{"formula": "Mo3 Nb1 S3 Se5", "sg": "Cm", "xc": "r²SCAN-L", "D(E) averaged from about 0.4 eV below to about 0.4 eV above EF [states/eV per atom]": 0.343}
{"formula": "B2 Cr1 Ga1 O6", "sg": "R-3", "case": "H_O defect, substituted fraction x = 1/24", "xc": "PBEsol+DMFT", "largest persistent d-electron local moment in the paramagnet [μB]": 3.888, "largest equal-time local magnetic moment of any d shell [μB]": 3.946}
{"formula": "Sc5BiTe4", "sg": "Immm", "case": "(010) surface, 8.8 Å film", "xc": "PBEsol", "D(E) averaged from about 0.2 eV below to about 0.2 eV above EF [states/eV per atom]": 0.624}
{"formula": "Ca2 S6 Sn1 Zr1(010)", "sg": "P21/c", "case": "slab thickness = 3.5 Å", "xc": "PBEsol", "ionization potential [eV]": 5.40}